{"compound": "CH2C(C)CC(CH)CH2* + O* → CH2C(C)CC(CH)CH* + OH* on Ru(10-15)", "method": "RPBE//rev-vdW-DF2", "barrier height from the separately adsorbed reactants [eV]": 1.88}
{"compound": "H2O* + I* → HI* + OH* on Mo(321)", "method": "optB88-vdW//rev-vdW-DF2", "remark": "the same calculation in rev-vdW-DF2 missed its lab check", "barrier height from the separately adsorbed reactants [eV]": 0.87}
{"compound": "reaction H2O* + O* → 2 OH* on Mo/Si-terminated tetragonal MoSi2(110)", "method": "RPBE//rev-vdW-DF2", "remark": "a lower minimum lies just before the saddle", "barrier height from the separately adsorbed reactants [eV]": 0.34}
{"compound": "the reaction N2H4* + F* → NH2NH* + HF* on Ir(111) precovered with 7.8 F per nm²", "system": "1.03 nm² cell", "method": "rev-vdW-DF2", "remark": "this method missed its lab check on clean surfaces' barriers; a lower minimum lies just before the saddle", "barrier height from the separately adsorbed reactants [eV]": 0.54}
{"compound": "RhF* + H* -> Rh* + HF* on rhodium(111)", "method": "RPBE//rev-vdW-DF2", "remark": "the saddle is only one stage's, and another may be higher; DFT didn't follow the whole path", "barrier height from the separately adsorbed reactants [eV]": 1.09}
{"compound": "the reaction AlH(CH3)2I* + ScI2* → AlH(CH3)I* + Sc(CH3)I2* on Al/Sc-terminated Al3Sc(111)", "method": "RPBE//rev-vdW-DF2", "remark": "close to its periodic image, so may depend on the cell's size; only an estimate, as no saddle converged", "barrier height from the separately adsorbed reactants [eV]": 0.50}
{"compound": "reaction Co(tmeda)Cl2* + Al(N(CH3)2)2* → Co(tmeda)Cl* + Al(N(CH3)2)2Cl* on Al/Co-terminated CoAl(110)", "system": "tmeda: tetramethylethylenediamine", "method": "RPBE//rev-vdW-DF2", "remark": "may include the slab's own magnetism; close to its periodic image, so may depend on the cell's size; only an estimate, as no saddle converged", "barrier height from the separately adsorbed reactants [eV]": 1.07}